crystal & symmetry & case & method & remark & result & experimental value \\
\hline
Mo2S2SeTe & P3m1, no. 156 & neutral Te monovacancy, 24-site supercell, all Δμ = 0 relative to the elemental phases & DFT (LDA) & doubtful: it includes the strain energy of another functional's geometry & E_f 2.02 eV & - \\
AuPd & - & slab model of the (11-20) surface, approximately 7 Å thick, {110} in cubic notation, with platinum replacing the outermost palladium & DFT (r2SCAN) & - & E_vac − EF 5.06 eV & - \\
(0001) beta-silicon nitride surface & P63/m, no. 176 & 4.4-Å-thick slab & PET-OMat-S (machine-learned potential) & - & surface energy γ 2.82 J/m² & Si3N4 (phase not stated): mean surface energy 1.8 J/m² (clean powder surface) \\
(100) RuWO4 surface & Cmmm, no. 65 & 6.8-Å-thick slab & PET-MAD-S 1.6 (machine-learned potential) & - & surface energy γ 1.36 J/m² & - \\
SrAg4PbO4 & C2 & P substituting for O (3-fold site), 1 in 12 & DFT (PBE) & - & ΔE_sub 2.53 eV & - \\
Zn5Cd2O7 & R3m, no. 160 & - & MACE-MPA-0+D3(BJ) (machine-learned potential) & - & GH 29.28 GPa; Young's modulus E in the Hill approximation 81.15 GPa; elastic stiffness constant C11 166.3 GPa; elastic stiffness constant C12 89.32 GPa; elastic stiffness constant C13 87.04 GPa; elastic stiffness constant C33 211.4 GPa & - \\
Al4Pt3 & C2/m, no. 12 & - & DFT (r2SCAN) & - & density of states within about 0.4 eV of the Fermi energy 0.338 states/eV per atom & - \\
(11-20) AlInP2 surface & P3m1, no. 156 & 8.0-Å-thick slab & DFT (PBEsol) & - & average nearest-neighbor distance ⟨dNN⟩ 2.386 Å; separation of the film's two opposite outermost atomic planes 6.667 Å; shortest interatomic contact 2.318 Å & - \\